Y2Au2In in Cmmm | PBEsol | electronic density of states near the Fermi level (within about 0.2 eV): 0.639 states/eV per atom | Hill-averaged shear modulus GH: 32.49 GPa | polycrystalline Young's modulus (Hill): 85.73 GPa | ν_VRH: 0.319 | polycrystalline P-wave velocity: 3.504 km/s | polycrystalline transverse sound velocity: 1.805 km/s
TiCoAl in I4mm, tetragonal, uniaxial [001] strain of -1.5%, laterally clamped | PBEsol | electronic density of states near the Fermi level (within about 0.2 eV): 0.935 states/eV per atom | Fermi velocity averaged over the Fermi surface: 2.264 10⁵ m/s | Drude plasma energy ħω_p averaged over directions: 3.449 eV | Drude plasma frequency for light polarized in the basal plane: 3.327 eV | ħω_p,c: 3.680 eV | direction-averaged resistivity scaling figure of merit (ρ0λ): 12.26 10⁻¹⁶ Ω m²